Simulation summary

Crystal & Space group & System & Theory & Remark & Result \\
\hline
CaBi2 & Cmcm & (001) surface, 11.3 Å film & DFT (PBE) & - & work function Φ 3.8 eV \\
hafnium zirconium nitride Hf$_4$ZrN$_5$ & Immm & - & PET-OMat-S (machine-learned potential) & without LO-TO splitting & ω$_{max}$(Γ) 512 cm⁻¹ \\